Simulation summary

Formula; Space group; Theory; Density of states within about 0.4 eV of the Fermi energy [states/eV per atom]
Ca2Pd3AgSb4; P-4m2; v2-sregTM; 0.400